crystal & space group & system & method & result \\
\hline
ordered Hf$_{0.5}$Zr$_{0.5}$O$_2$ & Pmmn & -2% biaxial strain in the (001) plane & PBEsol & cell parameter a 3.498 Å; b 3.498 Å; lattice parameter c 10.41 Å; mass density 8.705 g cm⁻³; average distance from each atom to its closest neighbor 2.047 Å; shortest Zr–neighbor distance in the first coordination shell 2.053 Å \\
WTi$_3$O$_8$ & C2/m & +2.25% biaxial strain in the (010) plane & PBE & cell parameter a 9.652 Å; b 5.837 Å; lattice parameter c 4.814 Å; mass density 5.578 g cm⁻³; average distance from each atom to its closest neighbor 1.979 Å; shortest Ti–neighbor distance in the first coordination shell 1.963 Å \\